Calculated properties

## Cd2SeTe (space group Cm), V_Te[0] center (site 2 of 2), 32-atom supercell, referenced to the pure elements
DFT-LDA results
remark: doubtful: it includes the strain energy of another functional's geometry
formation energy E_f: 3.03 eV

## Hf3Co2Ga4 (space group P3), neutral Ga-on-Hf antisite, 27-atom cell, from the pure elements
r2SCAN+SOC results
remark: doubtful: it includes the strain energy of another functional's geometry
formation energy E_f: 1.95 eV

## GaIn3PAs3 (space group P1), In_P[0] center, 32-atom supercell, referenced to the pure elements
r2SCAN meta-GGA results
formation energy E_f: 2.58 eV

## MnNa2SiSe4 (space group P-4), V_Na[0] center (site 1 of 3), 32-atom supercell, referenced to the pure elements
r2SCAN meta-GGA results
formation energy E_f: 2.65 eV

## TiScSr2O6 (space group C2/m), O_i[0] center, 30-atom supercell, referenced to the pure elements
MACE-MPA-0 (machine-learned potential) results
formation energy E_f: 0.42 eV

## Au4Hf2ZrSn4 (space group I-42m), neutral Sn vacancy (site 2 of 2), 33-atom cell, from the pure elements
r2SCAN meta-GGA results
formation energy E_f: 3.33 eV

## Al8Cu3Ru (space group Pm-3m), V_Al[0] center, 24-atom supercell, referenced to the pure elements
GGA-PBEsol results
formation energy E_f: 2.33 eV

## Pt4SSe5Te2 (space group P1), V_Pt[0] center (site 1 of 4), 24-atom supercell, referenced to the pure elements
OFR2 results
remark: doubtful: it includes the strain energy of another functional's geometry
formation energy E_f: 2.69 eV

## Hf3S2Se2Te2 (space group C2), Te_S[0] center, 27-atom supercell, referenced to the pure elements
rev-vdW-DF2 results
formation energy E_f: 1.43 eV

## CuNiRu2 (space group P2/m), V_Cu[0] center, 32-atom supercell, referenced to the pure elements
MACE-MPA-0 (machine-learned potential) results
formation energy E_f: 1.51 eV

## Al4PAs3 (space group Pmn21), neutral P-on-Al antisite (site 2 of 4), 32-atom cell, from the pure elements
GGA-PBEsol results
formation energy E_f: 2.58 eV

## Fe3CrTa2 (space group R-3m), Fe_Cr[0] center, 24-atom supercell, referenced to the pure elements
HSE06 hybrid DFT results
remark: doubtful: it includes the strain energy of another functional's geometry
formation energy E_f: -0.91 eV

## V3TaTi4C4 (space group R3m), v_C[0] center (next to 3 Ti and 3 V), 24-atom supercell, referenced to the pure elements
r2SCAN meta-GGA results
formation energy E_f: 2.66 eV

## Mn2Cr3V3 (space group Pmmm), v_V[0] center (site 2 of 3), 32-atom supercell, referenced to the pure elements
GGA-PBEsol results
formation energy E_f: 3.96 eV

## In8Te3Se3S2 (space group Pm), In_Te[0] center (site 2 of 3), 32-atom supercell, referenced to the pure elements
rVV10 results
formation energy E_f: 1.74 eV

## W2Ta3N5 (space group P-6m2), V_N[0] center (site 3 of 3), 40-atom supercell, referenced to the pure elements
GGA-PBEsol results
formation energy E_f: 3.91 eV

## Ru2ScGe2 (space group I4/mmm), V_Ge[0] center, 25-atom supercell, referenced to the pure elements
GGA-PBEsol results
remark: doubtful: the cell, or its vacuum, may be too small for this result
formation energy E_f: 2.45 eV

## Ti2VMo5N4 (space group Pmm2), neutral Ti vacancy (site 2 of 2), 24-atom cell, from the pure elements
r2SCAN meta-GGA results
formation energy E_f: 3.53 eV

## ZnCuBa2O4 (space group P4/mmm), H_i[0] center, 32-atom supercell, referenced to the pure elements
GGA-PBEsol results
formation energy E_f: 0.58 eV

## Mo5WN3 (space group P3m1), V_Mo[0] center (site 1 of 5), 36-atom supercell, referenced to the pure elements
GGA-PBEsol results
formation energy E_f: 2.36 eV

## Ga2Sc4CN (space group P-3m1), N_Sc[0] center (next to 3 C), 32-atom supercell, referenced to the pure elements
GGA-PBEsol results
formation energy E_f: 5.16 eV

## CaAg2IrF8 (space group P2/m), neutral Ag vacancy, 36-atom cell, from the pure elements
r2SCAN meta-GGA results
remark: doubtful
formation energy E_f: 0.96 eV

## InGa2Al4P7 (space group Imm2), neutral In-on-P antisite (site 7 of 7), 28-atom cell, from the pure elements
GGA-PBEsol results
formation energy E_f: 2.52 eV

## GaBAs2 (space group Fmm2), As_Ga[0] center (site 2 of 2), 32-atom supercell, referenced to the pure elements
r2SCAN meta-GGA results
formation energy E_f: 2.12 eV

## Mo3TiS6Se2 (space group Pmm2), V_Mo[0] center (next to 6 S), 24-atom supercell, referenced to the pure elements
r2SCAN meta-GGA results
remark: doubtful: it includes the strain energy of another functional's geometry
formation energy E_f: 4.48 eV

## SnHfO4 (space group P-42_1m), H_i[0] center, 24-atom supercell, referenced to the pure elements
SCAN results
remark: doubtful: it includes the strain energy of another functional's geometry
formation energy E_f: 1.71 eV

## Al5Ga2As7 (space group Imm2), O_i[0] center, 28-atom supercell, referenced to the pure elements
DFT-LDA results
remark: doubtful: it includes the strain energy of another functional's geometry
formation energy E_f: -2.12 eV

## SnZnNbTi (space group Pmmm), V_Sn[0] center, 32-atom supercell, referenced to the pure elements
HSE06 hybrid DFT results
remark: doubtful: it includes the strain energy of another functional's geometry
formation energy E_f: 3.17 eV

## TaIr7 (space group Fm-3m), neutral Ir vacancy (next to 10 Ir and 2 Ta), 32-atom cell, Ta-rich
PET-OMat-S (machine-learned potential) results
formation energy E_f: 1.93 eV

## Heusler HfNi2Al (space group Fm-3m), neutral Al vacancy, 32-atom cell, from the pure elements
PET-OMat-S (machine-learned potential) results
formation energy E_f: 3.14 eV

## Sn4Cu6Ag5Ni (space group Pm), Ag_Cu[0] center (next to 2 Ag, 4 Cu, 2 Ni and 4 Sn), 32-atom supercell, referenced to the pure elements
DFT-LDA results
remark: doubtful: it includes the strain energy of another functional's geometry
formation energy E_f: 0.03 eV

## Cr2Mo3N5 (space group P-6m2), V_N[0] center (next to 6 Cr), 40-atom supercell, referenced to the pure elements
r2SCAN+rVV10 results
formation energy E_f: 0.98 eV